We ran r2SCAN+U on V4O5F7 in P1, no. 1 and found that its nearest neighbours (V–O) is 1.63 Å and its nearest neighbours (V–F) is 1.91 Å.